Computed values

1. α-cristobalite SiO2(101) with 4.9 single silanols per nm², band of the bend of OH bonded to Si (mixed with the torsion of OH bonded to Si; the lower in wavenumber of 2 such; one mode per cell) at the reacting site after the step O-HfI3* + NH3 → O-HfI2(NH2)* + HI (earlier: HfI4 binds at O-H and loses I as HI), 1.6 nm² cell: GGA-PBEsol (remark: not checked against measurements; another conformer than in r2SCAN+rVV10; the product may have lower forms; rough, from few k-points) infrared intensity per cell, sum of the two in-plane polarizations 8.6 km/mol
2. H/Ge(100)-(2×1) at 1 ML coverage (one H on each dimerized Ge), band of the bend of GeH bonded to three Ge (2 modes per cell) at the reacting site before the step Ge-H* + SiMe3(NMe2) → Ge-NMe2* + SiHMe3, A$_{cell}$ = 1.3 nm²: r2SCAN+rVV10 (remark: not checked against measurements) IR intensity per cell with the field normal to the surface 0.3 km/mol
3. hydroxylated MgO(111), bridging OH density 13.1/nm², band of the symmetric Hf-N stretch of N bonded to two C and Hf (one mode per cell) at the reacting site after the step O-H* + Hf(NMe2)4 → O-Hf(NMe2)3* + HNMe2, A$_{cell}$ = 0.9 nm²: rev-vdW-DF2 (remark: not checked against measurements; the product may have lower forms; less sure, as it couples to atoms that were held) IR intensity per cell with the field normal to the surface 2.2 km/mol
4. uncovered (110) face of tungsten, band of the antisymmetric W-O stretch of O bonded to Mo and two W (one mode per cell) at the reacting site after the step MoO2Cl2 → MoO2Cl* + Cl*, A$_{cell}$ = 1.1 nm²: r2SCAN+rVV10 (remark: not checked against measurements; the product may have lower forms) IR intensity per cell with the field normal to the surface 1.1 km/mol